DFT results

According to DFT (PBEsol), Co1 Hf1 Mn1 Sn1 (F-43m) (remark: without LO-TO splitting) has a top zone-centre optical mode of 249 cm-1. At the DFT (PBEsol) level, Ge2 In2 O7 (P4_32_12) (lattice parameters set to Y2Ge2O7 values) (remark: without LO-TO splitting) shows a top zone-centre optical mode of 826 cm-1. At the HSE06 hybrid DFT level, InAlAs2 (P3m1) (-3% biaxial strain in the (11-20) plane, other dimensions held) (remark: without LO-TO splitting) shows a top zone-centre optical mode of 378 cm-1. At the rVV10 level, CF4 (C2/c) (at 8 GPa) (remark: without LO-TO splitting) shows a top zone-centre optical mode of 1242 cm-1. At the MACE-MPA-0 (machine-learned potential) level, Pt4Au2Se3S3 (P3m1) (remark: without LO-TO splitting) shows a top zone-centre optical mode of 300 cm-1. At the SevenNet-l3i5 (machine-learned potential) level, Ru4Pd5 (I4/mmm) (remark: without LO-TO splitting) shows a top zone-centre optical mode of 268 cm-1. According to rVV10, O3 U1 (P6/mmm) (remark: without LO-TO splitting) has a top zone-centre optical mode of 617 cm-1. According to SevenNet-0 (machine-learned potential), Cl1 F3 Pd1 Rb2 (Amm2) (remark: without LO-TO splitting) has a top zone-centre optical mode of 503 cm-1.